Relaxed structures from a DFT study of interstitial C in Ga3AlAs4 (P-43m)

They can include metastable forms and reference structures, such as a clean host or a free molecule. Learned potentials proposed many of the starting structures, and made any amorphous part.

A periodic cell (Al6As24CGa18, charge +2), relaxed in r2SCAN with forces of up to 0.31 eV/Å left:
49
Lattice="-5.6712 -5.6712 5.6712 -5.6712 5.6712 5.6712 -5.6712 0 -11.3425" pbc="T T T"
As -7.007 -1.325 -9.999
As -7.162 1.375 -7.048
Ga -8.628 -2.93 -5.784
Ga -8.591 2.852 -5.652
Al -5.712 -0.044 -5.633
C -9.963 -4.259 -4.935
As -7.182 -1.516 -4.295
As -9.953 1.4 -4.251
As -4.253 1.363 -4.264
As -9.894 -4.23 -3.168
Ga -5.66 -2.811 -2.86
Ga -8.497 -0.007 -2.881
Ga -2.82 -0.039 -2.854
Ga -11.376 2.858 -2.895
Ga -5.623 2.787 -2.843
Ga -11.725 -2.48 -2.561
As -12.758 1.403 -1.462
As -7.089 1.4 -1.454
As -9.912 -1.363 -1.375
As -4.252 -1.409 -1.432
As -9.961 4.187 -1.378
Ga -8.53 -2.861 0.031
Al -5.678 -0.003 -0.026
Al -11.342 0.079 0.026
Ga -8.465 2.783 0.022
As -12.694 -1.48 1.36
As -7.109 -1.404 1.381
As -9.911 1.427 1.443
As -4.27 1.407 1.402
As -7.065 4.248 1.396
Ga -5.706 -2.816 2.785
Ga -8.484 -0.003 2.836
Ga -2.837 -0.022 2.766
Ga -5.673 2.829 2.816
Ga -13.808 -0.358 3.142
As -7.107 -4.233 4.194
As -9.918 -1.42 4.228
As -4.286 -1.407 4.196
As -7.082 1.432 4.236
As -12.679 1.443 4.311
Al -5.572 -5.539 5.56
Ga -8.543 -2.883 5.628
Al -5.659 0.021 5.625
Ga -8.464 2.884 5.644
Al -11.261 -0.014 5.714
As -7.156 -1.371 6.989
As -9.897 1.482 7.074
Ga -8.53 0.026 8.462
As -9.913 -1.407 9.881

A periodic cell (Al6As24CGa18, charge +4), relaxed in r2SCAN with forces of up to 0.22 eV/Å left:
49
Lattice="-5.6712 -5.6712 5.6712 -5.6712 5.6712 5.6712 -5.6712 0 -11.3425" pbc="T T T"
Ga -8.442 0.084 -8.562
As -9.841 4.127 -7.159
As -9.879 -1.283 -7.121
As -7.051 1.402 -7.082
Ga -8.332 -2.621 -5.857
Al -11.342 0.044 -5.667
Al -5.64 0.012 -5.662
C -11.255 -4.13 -5.57
Ga -8.486 2.766 -5.65
As -9.977 -4.02 -4.308
As -7.066 -1.38 -4.222
As -12.796 -1.281 -4.204
As -9.916 1.402 -4.245
Ga -3.075 -0.307 -3.053
Ga -8.505 0.019 -2.833
Ga -11.321 2.769 -2.818
Ga -5.674 2.811 -2.793
Ga -11.515 -2.632 -2.686
As -7.112 -4.246 -1.451
As -4.3 -1.481 -1.364
As -9.878 -1.401 -1.389
As -12.747 1.398 -1.387
As -7.089 1.406 -1.424
As -9.962 4.218 -1.398
Ga -8.501 -2.875 -0.002
Al -11.325 0.002 0.023
Al -5.694 0.005 -0.016
Ga -8.507 2.786 -0.009
As -9.912 -4.234 1.444
As -12.718 -1.475 1.376
As -7.125 -1.41 1.399
As -9.92 1.408 1.421
As -4.265 1.396 1.398
As -7.053 4.21 1.394
Ga -5.476 -2.62 2.682
Ga -8.51 0.014 2.829
Ga -11.343 2.802 2.801
Ga -5.692 2.769 2.831
Ga -14.009 -0.254 2.988
As -9.942 -1.387 4.233
As -7.098 1.393 4.248
As -6.854 -3.976 4.51
Al -11.382 0.011 5.656
Ga -8.527 2.753 5.653
Al -5.694 5.165 5.658
Ga -8.684 -2.613 5.879
As -9.969 1.396 7.086
As -7.173 4.116 7.166
Ga -8.568 0.088 8.567

A periodic cell (Al6As24CGa18), relaxed in r2SCAN with forces of up to 0.19 eV/Å left:
49
Lattice="-5.6712 -5.6712 5.6712 -5.6712 5.6712 5.6712 -5.6712 0 -11.3425" pbc="T T T"
Al -5.896 0.036 -11.064
As -7.129 1.427 -7.119
As -9.998 -1.419 -7.007
As -10.032 4.357 -6.905
Al -5.534 0.127 -5.781
Ga -8.258 -2.544 -5.702
Ga -8.531 2.84 -5.685
As -9.14 -4.265 -4.261
As -6.875 -1.221 -4.274
As -9.914 1.406 -4.257
C -10.95 -4.279 -4.177
Ga -11.582 -2.808 -3.051
Ga -8.467 0.001 -2.856
Ga -5.545 2.708 -2.856
Ga -2.794 -0.033 -2.822
Ga -11.336 2.805 -2.849
As -9.933 -1.508 -1.594
As -9.874 4.248 -1.486
As -4.248 -1.42 -1.407
As -12.741 1.425 -1.383
As -7.051 1.402 -1.422
Ga -8.463 -2.821 -0.097
Al -11.268 -0.065 -0.088
Al -5.651 0.012 0.034
Ga -8.479 2.83 -0.023
As -12.55 -1.611 1.327
As -9.766 -4.271 1.367
As -7.083 -1.426 1.402
As -9.902 1.389 1.356
As -7.074 4.229 1.423
As -4.264 1.446 1.477
Ga -13.859 -0.298 2.825
Ga -8.509 -0.015 2.808
Ga -11.28 2.848 2.773
Ga -5.733 -2.85 2.89
Ga -2.898 -0.038 2.885
Ga -5.669 2.88 2.919
As -9.944 -1.418 4.231
As -12.686 1.405 4.193
As -7.14 -4.257 4.321
As -7.125 1.417 4.251
Ga -8.557 -2.794 5.694
Al -11.347 -0.022 5.68
Al -5.742 0.034 5.717
Ga -8.584 2.764 5.685
As -7.283 -1.246 7.11
As -10.022 1.418 7.133
As -7.236 4.122 7.167
Ga -8.65 0.083 8.632

A periodic cell (Al6As24CGa18, atomic moments summing to 1.1 μB), relaxed in r2SCAN with forces of up to 0.20 eV/Å left:
49
Lattice="-5.6712 -5.6712 5.6712 -5.6712 5.6712 5.6712 -5.6712 0 -11.3425" pbc="T T T"
As -7.182 1.417 -7.031
Ga -8.255 -2.673 -5.831
Al -5.615 0.075 -5.717
Al -11.376 -0.002 -5.627
Ga -8.547 2.884 -5.643
As -9.141 -4.336 -4.329
As -6.963 -1.34 -4.268
As -9.903 1.406 -4.271
C -10.982 -4.248 -4.244
Ga -11.574 -2.917 -2.927
Ga -8.503 -0.035 -2.864
Ga -2.841 -0.034 -2.865
Ga -11.29 2.85 -2.909
Ga -5.6 2.76 -2.845
Ga -14.229 0.045 -2.75
As -9.953 -1.527 -1.547
As -12.64 1.425 -1.484
As -4.254 -1.418 -1.414
As -7.083 1.391 -1.443
As -9.897 4.263 -1.444
As -15.677 -1.294 -1.274
Al -11.277 -0.054 -0.06
Ga -8.491 -2.818 -0.043
Al -5.667 0.017 0.014
Ga -8.483 2.824 -0.018
Al -0.232 0.128 0.124
As -9.854 -4.262 1.378
As -12.638 -1.503 1.401
As -7.088 -1.41 1.405
As -9.897 1.39 1.382
As -7.073 4.23 1.426
As -1.505 -1.46 1.455
As -4.267 1.445 1.453
Ga -5.712 -2.847 2.84
Ga -8.494 -0.002 2.835
Ga -11.298 2.818 2.81
Ga -2.895 -0.015 2.875
Ga -5.656 2.877 2.914
Ga -13.888 -0.159 2.99
As -7.179 -4.233 4.208
As -9.935 -1.413 4.245
As -4.304 -1.441 4.292
As -12.645 1.429 4.327
As -7.093 1.415 4.273
Ga -8.539 -2.815 5.671
Al -11.295 -0.022 5.73
Ga -8.542 2.802 5.684
As -7.204 -1.343 7.109
As -9.941 1.418 7.14

A periodic cell (Al6As24CGa18, charge -2), relaxed in r2SCAN with forces of up to 0.21 eV/Å left:
49
Lattice="-5.6712 -5.6712 5.6712 -5.6712 5.6712 5.6712 -5.6712 0 -11.3425" pbc="T T T"
As -7.111 1.324 -7.19
Al -5.612 -0.013 -5.751
Al -11.303 -5.587 -5.658
Ga -8.538 -2.781 -5.693
Ga -8.588 2.595 -5.694
As -7.078 -1.366 -4.291
As -10.008 -4.081 -4.225
As -10.038 1.322 -4.246
As -4.184 1.321 -4.244
Ga -11.312 2.924 -2.896
Ga -5.687 -2.784 -2.826
Ga -11.433 -2.724 -2.787
Ga -8.564 -0.044 -2.817
Ga -2.769 -0.033 -2.841
Ga -14.191 0.07 -2.816
Ga -5.68 2.612 -2.77
As -9.795 4.335 -1.552
As -12.767 1.578 -1.506
As -7.135 -4.107 -1.356
As -15.543 -1.391 -1.353
As -4.256 -1.372 -1.405
As -10.069 -1.279 -1.315
As -7.136 1.334 -1.338
Ga -8.608 -2.744 0.04
Ga -8.461 2.929 -0.024
Al -5.702 -0.019 0.055
Al -11.515 0.266 0.129
As -12.394 -2.08 1.026
C -12.826 -0.276 1.359
As -4.275 1.427 1.414
As -9.887 1.573 1.398
As -6.998 4.278 1.41
As -7.138 -1.393 1.464
Ga -2.825 -0.042 2.739
Ga -14.07 0.216 2.692
Ga -5.71 -2.814 2.839
Ga -8.568 0.058 2.804
Ga -5.621 2.873 2.874
As -10.008 -1.396 4.195
As -4.286 -1.37 4.215
As -7.114 1.44 4.228
As -7.098 -4.226 4.268
Ga -8.586 -2.803 5.637
Al -5.755 -0.021 5.65
Al -11.364 0.081 5.632
Ga -8.512 2.853 5.644
As -7.062 4.273 6.99
As -7.194 -1.386 7.075
As -9.947 1.464 7.082

A periodic cell (Al6As24CGa18, charge -1, atomic moments summing to 0.5 μB), relaxed in r2SCAN with forces of up to 0.26 eV/Å left:
49
Lattice="-5.6712 -5.6712 5.6712 -5.6712 5.6712 5.6712 -5.6712 0 -11.3425" pbc="T T T"
As -7.116 1.338 -7.179
Al -11.33 -5.598 -5.659
Ga -8.544 -2.773 -5.699
Al -5.622 -0.012 -5.747
Ga -8.609 2.636 -5.723
As -7.074 -1.379 -4.296
As -10.005 -4.098 -4.243
As -10.013 1.348 -4.25
As -4.196 1.333 -4.247
Ga -11.318 2.906 -2.891
Ga -5.685 -2.774 -2.821
Ga -11.419 -2.738 -2.785
Ga -8.539 -0.036 -2.836
Ga -2.782 -0.028 -2.838
Ga -5.648 2.637 -2.747
As -12.789 1.557 -1.503
As -9.811 4.318 -1.544
As -7.127 -4.111 -1.355
As -15.573 -1.387 -1.377
As -4.258 -1.369 -1.404
As -7.129 1.352 -1.355
As -10.044 -1.278 -1.345
Ga -8.61 -2.744 0.035
Al -5.696 -0.01 0.048
Ga -8.479 2.904 -0.028
Al -11.489 0.271 0.102
As -12.36 -2.087 1.003
C -12.8 -0.276 1.402
As -4.273 1.434 1.413
As -9.89 1.552 1.422
As -7.034 4.272 1.407
As -7.128 -1.395 1.451
Ga -14.1 0.229 2.734
Ga -5.705 -2.816 2.836
Ga -8.544 0.046 2.812
Ga -2.841 -0.036 2.752
Ga -5.647 2.867 2.856
As -9.986 -1.389 4.217
As -4.293 -1.371 4.217
As -7.115 1.442 4.239
As -7.101 -4.228 4.258
Ga -8.561 -2.803 5.649
Al -11.373 0.068 5.645
Ga -8.523 2.855 5.648
Al -5.743 -0.009 5.652
As -7.076 4.27 7.014
As -7.169 -1.384 7.079
As -9.951 1.454 7.078
Ga -8.529 0.056 8.507

A periodic cell (Al6As24CGa18, charge +1, atomic moments summing to 0.5 μB), relaxed in r2SCAN with forces of up to 0.18 eV/Å left:
49
Lattice="-5.6712 -5.6712 5.6712 -5.6712 5.6712 5.6712 -5.6712 0 -11.3425" pbc="T T T"
As -7.112 1.393 -7.059
Ga -8.639 -2.876 -5.876
Ga -8.546 2.836 -5.655
Al -5.739 -0.058 -5.611
C -9.93 -4.264 -5.195
As -7.23 -1.511 -4.268
As -12.634 4.355 -4.343
As -9.938 1.407 -4.249
As -4.3 1.378 -4.239
As -9.893 -4.218 -3.394
Ga -2.848 -0.035 -2.863
Ga -11.351 2.862 -2.876
Ga -5.708 -2.815 -2.822
Ga -8.53 -0.003 -2.825
Ga -5.666 2.826 -2.814
Ga -11.52 -2.539 -2.573
As -12.745 1.405 -1.471
As -4.264 -1.413 -1.421
As -7.099 1.408 -1.421
As -7.061 -4.24 -1.331
As -9.934 -1.291 -1.263
As -9.979 4.127 -1.278
Al -5.679 -0.007 -0.021
Ga -8.557 -2.853 0.051
Al -11.386 0.104 0.103
Ga -8.502 2.743 0.083
As -12.774 -1.429 1.433
As -7.111 -1.409 1.395
As -4.249 1.408 1.37
As -7.076 4.235 1.411
As -9.937 1.414 1.527
Ga -2.786 0.025 2.735
Ga -5.682 -2.814 2.78
Ga -5.665 2.795 2.796
Ga -8.499 -0.028 2.869
Ga -14.025 -0.274 3.154
As -4.262 -1.341 4.131
As -7.1 -4.246 4.169
As -7.081 1.424 4.242
As -9.92 -1.425 4.269
Ga -8.5 -2.875 5.634
Al -5.641 0.022 5.624
Al -11.289 -0.001 5.722
Ga -8.45 2.888 5.651
As -7.067 -1.416 7.013
As -9.873 1.462 7.079
Ga -8.479 -0.01 8.445
As -9.873 -1.475 9.825
Al -11.199 0.075 11.127

A periodic cell (Al6As24CGa18, charge +3, atomic moments summing to 0.6 μB), relaxed in r2SCAN with forces of up to 0.16 eV/Å left:
49
Lattice="-5.6712 -5.6712 5.6712 -5.6712 5.6712 5.6712 -5.6712 0 -11.3425" pbc="T T T"
Ga -8.427 0.089 -8.545
As -9.785 4.039 -7.208
As -9.896 -1.281 -7.109
As -6.983 1.393 -7.084
Ga -8.379 -2.621 -5.796
Al -11.344 0.064 -5.661
C -11.331 -4.516 -5.648
Al -5.576 0.012 -5.62
Ga -8.428 2.738 -5.639
As -10.056 -3.985 -4.4
As -7.054 -1.359 -4.219
As -12.785 -1.288 -4.214
As -9.905 1.406 -4.225
Ga -2.788 -0.058 -2.764
Ga -8.486 0.028 -2.801
Ga -11.312 2.753 -2.759
Ga -5.673 2.841 -2.803
Ga -11.449 -2.64 -2.729
As -7.15 -4.236 -1.497
As -9.885 -1.386 -1.373
As -4.255 -1.439 -1.386
As -12.779 1.396 -1.351
As -7.075 1.44 -1.397
As -9.931 4.26 -1.425
Ga -8.502 -2.868 0.008
Al -11.339 -0.003 0.039
Al -5.672 -0.004 -0.025
Ga -8.506 2.845 0.001
As -12.751 -1.439 1.404
As -7.118 -1.391 1.392
As -9.93 1.439 1.407
As -4.221 1.39 1.36
As -7.075 4.253 1.434
As -9.852 -4.237 1.513
Ga -5.547 -2.637 2.74
Ga -14.215 -0.051 2.775
Ga -8.519 0.029 2.81
Ga -5.685 2.75 2.765
Ga -11.329 2.839 2.816
As -9.949 -1.356 4.232
As -7.099 1.408 4.236
As -6.933 -3.986 4.435
Al -11.431 0.009 5.633
Ga -8.585 2.731 5.651
Al -5.694 4.889 5.657
Ga -8.627 -2.625 5.805
As -10.026 1.39 7.097
As -7.225 4.029 7.22
Ga -8.576 0.092 8.556

A periodic cell (Al6As24CGa18, charge +2), relaxed in r2SCAN:
49
Lattice="-5.6712 -5.6712 5.6712 -5.6712 5.6712 5.6712 -5.6712 0 -11.3425" pbc="T T T"
As -7.071 1.374 -7.177
Ga -8.336 -2.778 -5.796
Al -5.663 0 -5.727
Ga -8.32 2.773 -5.622
As -9.657 -4.42 -4.432
As -7.056 -1.398 -4.273
As -9.886 1.432 -4.312
Ga -11.302 -2.98 -3.002
Ga -8.496 0 -2.862
Ga -2.989 -0.018 -2.902
Ga -14.017 0.079 -2.887
Ga -11.233 2.886 -2.896
Ga -5.633 2.799 -2.807
As -9.916 -1.492 -1.537
As -12.612 1.438 -1.469
As -7.071 -4.221 -1.406
As -4.32 -1.399 -1.381
As -7.101 1.418 -1.424
As -9.872 4.279 -1.439
As -15.382 -1.27 -1.249
Al -11.258 -0.04 -0.055
Ga -8.514 -2.82 -0.025
C -16.022 -0.004 0.003
Al -0.898 0.003 0.008
Ga -8.495 2.823 0.01
Al -5.725 0.042 0.053
As -9.976 -4.231 1.346
As -12.635 -1.441 1.405
As -7.113 -1.42 1.433
As -9.915 1.411 1.405
As -4.362 1.512 1.526
As -7.14 4.272 1.463
As -1.685 -1.559 1.576
Ga -8.51 0.016 2.842
Ga -11.337 2.834 2.821
Ga -5.705 -2.843 2.856
Ga -13.991 -0.096 2.88
Ga -3.001 0.03 2.909
Ga -5.739 2.983 3.006
As -7.392 -4.103 4.14
As -4.322 -1.459 4.321
As -9.993 -1.349 4.253
As -7.135 1.44 4.31
Ga -8.677 -2.745 5.722
Al -11.409 -0.007 5.706
Al -5.7 0.022 5.69
Ga -8.667 2.754 5.684
As -7.08 -1.464 7.061
As -9.998 1.341 7.167

A periodic cell (Al6As24CGa18, charge +2), relaxed in r2SCAN with forces of up to 0.26 eV/Å left:
49
Lattice="-5.6712 -5.6712 5.6712 -5.6712 5.6712 5.6712 -5.6712 0 -11.3425" pbc="T T T"
Al -5.738 0.079 -11.241
Ga -8.446 -0.06 -8.315
As -10.02 4.288 -6.96
As -7.102 1.396 -6.945
Ga -8.512 -2.824 -5.614
Al -5.625 -0.034 -5.635
Ga -8.612 2.798 -5.622
As -9.954 -4.205 -4.195
As -7.079 -1.409 -4.234
As -10.036 1.338 -4.235
As -12.924 -1.574 -3.974
Ga -2.818 -0.078 -2.983
Ga -5.747 2.812 -3.015
Ga -5.655 -2.813 -2.831
Ga -8.514 -0.01 -2.846
Ga -11.372 2.839 -2.836
Ga -14.305 0.061 -2.659
Ga -11.292 -2.919 -2.622
As -7.054 1.434 -1.491
As -9.935 4.258 -1.454
As -9.906 -1.375 -1.371
As -4.204 -1.381 -1.447
As -12.785 1.45 -1.39
Al -5.519 0.159 -0.066
Ga -8.5 2.824 -0.104
Ga -8.423 -2.792 -0.037
Al -11.371 0.018 0.005
As -6.963 -1.307 1.329
As -9.94 1.492 1.341
As -7.044 4.176 1.326
As -9.859 -4.231 1.355
As -12.848 -1.395 1.357
As -1.469 -1.392 1.452
As -4.089 1.571 1.636
Ga -5.569 -2.783 2.689
Ga -8.463 0.104 2.659
Ga -14.184 0.016 2.845
Ga -5.754 2.917 2.974
As -10.052 -1.271 3.918
As -6.931 -4.364 3.984
As -12.723 1.418 4.239
As -4.303 -1.457 4.304
As -7.122 1.373 4.269
Ga -8.516 -2.816 4.77
Al -11.316 -0.02 5.636
Al -5.816 -0.131 5.72
Ga -8.495 2.868 5.651
C -8.507 -2.82 6.682
As -9.863 1.376 7.025

A periodic cell (Al6As24CGa18, charge +1, atomic moments summing to 0.5 μB), relaxed in r2SCAN with forces of up to 0.28 eV/Å left:
49
Lattice="-5.6712 -5.6712 5.6712 -5.6712 5.6712 5.6712 -5.6712 0 -11.3425" pbc="T T T"
As -7.131 -1.471 -9.815
As -7.181 1.325 -7.021
As -9.966 4.255 -6.992
As -10.063 -1.557 -6.72
Al -5.662 -0.007 -5.613
Ga -8.522 2.822 -5.617
Al -11.429 0.053 -5.476
Al -11.306 5.61 -5.46
Ga -8.457 -2.898 -5.44
As -7.055 -1.388 -4.151
As -9.936 1.445 -4.16
As -9.922 -4.291 -4.085
As -12.847 -1.379 -4.095
Ga -11.441 -2.884 -2.767
Ga -8.521 0.006 -2.773
Ga -2.643 0.159 -2.822
Ga -14.234 0.051 -2.676
Ga -11.336 2.84 -2.726
As -10.01 -1.414 -1.43
As -4.114 -1.311 -1.436
As -7.081 1.486 -1.441
As -12.777 1.453 -1.31
As -9.904 4.256 -1.333
Ga -8.576 -2.859 -0.122
Al -5.62 0.094 -0.1
Al -11.34 0.016 0.052
Ga -8.476 2.849 0.062
As -7.203 -1.281 1.139
As -9.868 -4.241 1.416
As -12.756 -1.413 1.427
As -7.019 4.283 1.439
As -9.886 1.415 1.462
As -4.277 1.37 1.496
Ga -5.673 -2.819 2.031
Ga -11.323 -2.838 2.785
Ga -14.132 -0.039 2.919
Ga -8.467 -0.026 2.862
Ga -5.647 2.849 2.868
Ga -11.249 2.885 2.868
Ga -2.989 -0.161 2.953
C -5.676 -2.805 3.931
As -9.874 -1.496 4.223
As -7.024 1.386 4.25
As -12.693 1.433 4.251
As -6.929 -4.12 4.559
Al -11.304 -0.073 5.581
Ga -8.405 2.861 5.598
Ga -8.559 -2.799 5.836
As -9.781 1.295 6.892

A periodic cell (Al6As24CGa18, atomic moments summing to 1.1 μB), relaxed in r2SCAN with forces of up to 0.12 eV/Å left:
49
Lattice="-5.6712 -5.6712 5.6712 -5.6712 5.6712 5.6712 -5.6712 0 -11.3425" pbc="T T T"
As -7.106 1.38 -7.011
C -9.864 -1.405 -6.002
Al -5.666 -0.026 -5.592
Ga -8.521 2.833 -5.611
Ga -8.571 -2.743 -5.392
Al -11.185 -0.113 -5.414
As -12.645 4.235 -4.295
As -12.798 -1.417 -4.155
As -4.234 1.406 -4.225
As -9.939 -4.305 -4.124
As -7.009 -1.411 -4.095
As -9.904 1.483 -4.105
Ga -11.387 -2.859 -2.769
Ga -8.477 0.021 -2.752
Ga -2.793 -0.005 -2.808
Ga -14.164 0.037 -2.749
Ga -11.34 2.877 -2.713
As -15.565 -1.424 -1.392
As -9.986 -1.383 -1.402
As -4.161 -1.45 -1.372
As -7.043 1.435 -1.367
As -12.851 1.539 -1.303
As -9.897 4.254 -1.314
Ga -8.578 -2.841 -0.049
Al -16.938 0.019 -0.002
Al -5.607 -0.012 -0.005
Al -11.379 0.06 0.036
Ga -8.466 2.832 0.068
As -7.14 -1.426 1.299
As -4.197 1.506 1.321
As -12.747 -1.418 1.442
As -9.886 1.414 1.458
As -7.033 4.236 1.472
Ga -5.801 -2.998 2.571
Ga -2.658 0.144 2.615
Ga -11.319 -2.843 2.84
Ga -8.428 -0.002 2.834
Ga -14.161 -0.048 2.905
Ga -11.273 2.805 2.923
Ga -5.614 2.794 2.874
As -4.405 -1.259 3.513
As -9.9 -1.39 4.2
As -7.042 -4.23 4.264
As -6.924 1.286 4.317
As -12.753 1.402 4.291
Ga -8.469 -2.737 5.616
Al -11.322 -0.05 5.66
Ga -8.385 2.772 5.656
As -9.857 1.34 7.023

A periodic cell (Al6As24CGa18), relaxed in r2SCAN with forces of up to 0.20 eV/Å left:
49
Lattice="-5.6712 -5.6712 5.6712 -5.6712 5.6712 5.6712 -5.6712 0 -11.3425" pbc="T T T"
As -7.092 -1.423 -9.893
As -7.142 1.417 -6.98
C -9.803 -1.349 -6.034
Al -5.709 -0.029 -5.585
Ga -8.537 2.874 -5.569
Al -11.327 5.658 -5.636
Ga -8.702 -2.838 -5.393
Al -11.067 -0.005 -5.439
As -12.688 -1.408 -4.206
As -4.246 1.396 -4.236
As -9.99 -4.374 -4.063
As -7.096 -1.434 -4.137
As -9.917 1.563 -4.036
Ga -14.117 -0.012 -2.778
Ga -2.797 -0.003 -2.825
Ga -5.643 2.809 -2.836
Ga -11.378 -2.861 -2.735
Ga -8.493 0.032 -2.747
Ga -11.409 2.905 -2.655
As -15.575 -1.415 -1.385
As -9.971 -1.382 -1.374
As -4.179 -1.449 -1.401
As -7.042 1.427 -1.364
As -12.887 1.507 -1.281
As -9.924 4.251 -1.278
Ga -8.542 -2.834 -0.012
Al -5.597 -0.009 -0.005
Al -11.379 0.057 0.056
Ga -8.479 2.817 0.067
As -4.194 1.584 1.253
As -7.052 -1.46 1.36
As -7.045 4.246 1.443
As -12.745 -1.404 1.475
As -9.874 1.405 1.465
Ga -5.633 -3.117 2.556
Ga -2.754 0.269 2.64
Ga -8.385 -0.002 2.831
Ga -5.608 2.828 2.838
Ga -14.169 -0.066 2.95
Ga -11.302 2.809 2.886
As -4.474 -1.256 3.515
As -7.01 -4.254 4.237
As -9.871 -1.407 4.153
As -6.882 1.319 4.297
As -12.748 1.407 4.293
Ga -8.395 -2.708 5.567
Al -11.316 -0.093 5.605
Ga -8.392 2.768 5.626
As -9.794 1.23 6.934

A periodic cell (Al6As24CGa18, charge -1, atomic moments summing to 0.5 μB), relaxed in r2SCAN with forces of up to 0.30 eV/Å left:
49
Lattice="-5.6712 -5.6712 5.6712 -5.6712 5.6712 5.6712 -5.6712 0 -11.3425" pbc="T T T"
As -7.005 1.433 -7.128
Ga -8.4 -2.59 -5.691
Al -11.329 0.032 -5.661
Al -5.585 0.039 -5.675
Ga -8.447 2.803 -5.69
Al -11.199 5.428 -5.511
As -10.336 -3.523 -4.659
As -6.993 -1.301 -4.212
As -9.906 1.435 -4.236
Ga -5.678 -2.827 -2.8
Ga -8.48 0.044 -2.807
Ga -2.763 0.013 -2.785
Ga -11.365 2.797 -2.777
Ga -5.591 2.789 -2.802
Ga -11.362 -2.586 -2.718
As -4.236 -1.422 -1.409
As -7.046 1.416 -1.373
As -9.876 -1.309 -1.307
As -12.812 1.428 -1.34
As -9.92 4.169 -1.343
Ga -8.46 -2.836 0.011
Al -5.638 -0.026 0.021
Al -11.365 0.031 0.079
Ga -8.501 2.789 0.058
As -9.835 -4.266 1.439
As -12.678 -1.51 1.441
As -4.223 1.44 1.367
As -7.087 4.238 1.423
As -7.063 -1.425 1.458
C -15.587 0.345 1.47
As -9.934 1.416 1.484
Ga -14.248 -0.179 2.763
Ga -2.789 0.065 2.766
Ga -5.656 2.805 2.802
Ga -5.66 -2.834 2.922
Ga -8.507 -0.016 2.857
As -4.209 -1.283 4.189
As -12.84 1.376 4.171
As -7.087 1.422 4.248
As -4.225 4.171 4.212
As -9.885 -1.431 4.286
As -6.97 -4.351 4.374
Al -11.396 -0.01 5.633
Ga -8.41 -2.826 5.691
Ga -8.546 2.789 5.681
As -7.145 -1.275 7.141
As -10.018 1.429 7.079
As -7.141 4.15 7.12
Ga -8.597 0.075 8.53

A periodic cell (Al6As24CGa18, charge -1, atomic moments summing to 0.5 μB), relaxed in r2SCAN with forces of up to 0.22 eV/Å left:
49
Lattice="-5.6712 -5.6712 5.6712 -5.6712 5.6712 5.6712 -5.6712 0 -11.3425" pbc="T T T"
As -7.114 -1.451 -9.856
Ga -8.473 0.015 -8.42
As -7.069 1.392 -6.928
Ga -8.917 -3.131 -5.905
Al -11.359 0.037 -5.611
Ga -8.54 2.856 -5.624
Al -5.717 0.023 -5.294
As -6.875 -2.302 -5.198
As -10.084 -4.333 -4.178
As -9.878 1.396 -4.18
C -6.684 -0.935 -3.811
Ga -8.239 -0.057 -2.898
Ga -5.72 -2.41 -2.752
Ga -2.82 0.074 -2.814
Ga -11.38 -2.826 -2.73
Ga -11.324 2.841 -2.738
As -12.873 1.271 -1.578
As -7.098 -4.08 -1.479
As -9.886 -1.324 -1.464
As -4.174 -1.284 -1.28
As -7.088 1.507 -1.349
As -9.962 4.386 -1.312
Ga -8.529 -2.741 -0.014
Al -0.091 -0.033 0.036
Al -11.368 0.092 -0.016
Ga -8.56 2.893 0.032
Al -5.661 0.116 0.072
As -12.758 -1.364 1.418
As -7.142 -1.31 1.405
As -7.112 4.318 1.422
As -9.871 -4.116 1.481
As -4.233 1.472 1.511
As -10.039 1.572 1.49
Ga -5.759 -2.77 2.793
Ga -8.578 0.096 2.837
Ga -11.356 -2.762 2.885
Ga -14.173 0.041 2.868
Ga -5.712 2.885 2.871
As -4.372 -1.373 4.211
As -7.087 -4.215 4.269
As -9.949 -1.341 4.29
As -7.117 1.447 4.296
As -4.297 4.269 4.291
Al -11.417 0.099 5.63
Ga -8.544 -2.829 5.66
Ga -8.524 2.838 5.739
As -7.099 -1.477 7.069
As -9.999 1.435 7.089
Ga -8.596 -0.11 8.39

A periodic cell (Al6As24CGa18, charge -2), relaxed in r2SCAN with forces of up to 0.25 eV/Å left:
49
Lattice="-5.6712 -5.6712 5.6712 -5.6712 5.6712 5.6712 -5.6712 0 -11.3425" pbc="T T T"
As -7.097 1.452 -7.113
Ga -8.578 -2.554 -5.668
Al -5.683 0.043 -5.681
Ga -8.569 2.824 -5.655
As -9.846 -4.225 -4.347
As -7.131 -1.25 -4.169
As -4.25 1.419 -4.237
As -10.018 1.451 -4.216
Ga -11.3 -2.859 -2.907
Ga -5.689 -2.82 -2.919
Ga -2.822 -0.012 -2.853
Ga -11.347 3.096 -2.937
Ga -8.575 0.079 -2.758
Ga -5.706 2.774 -2.776
Ga -14.091 -0.145 -2.726
As -4.282 -1.415 -1.452
As -9.867 4.425 -1.477
As -9.877 -1.509 -1.427
C -12.883 0.33 -1.358
As -7.136 1.427 -1.335
As -12.376 2.129 -1.041
Al -11.537 -0.236 -0.181
Ga -8.465 -2.888 -0.013
Al -5.709 -0.029 -0.002
Ga -8.621 2.862 -0.022
As -1.461 -1.284 1.292
As -10.072 1.331 1.284
As -7.108 -1.434 1.423
As -4.293 1.42 1.371
As -7.126 4.225 1.395
As -12.766 -1.517 1.473
Ga -5.658 -2.819 2.818
Ga -8.608 0.011 2.777
Ga -14.072 0.076 2.794
Ga -2.855 0.055 2.805
Ga -5.764 2.763 2.819
As -7.072 -4.253 4.194
As -4.357 -1.267 4.217
As -7.204 1.392 4.237
As -4.347 4.15 4.212
As -9.94 -1.447 4.252
As -12.654 1.422 4.27
Ga -8.501 -2.874 5.612
Al -11.281 -0.014 5.726
Al -5.77 0.044 5.692
Ga -8.555 2.846 5.665
As -7.107 -1.491 7.03
As -9.836 1.386 7.181
Al -11.291 0.032 11.257
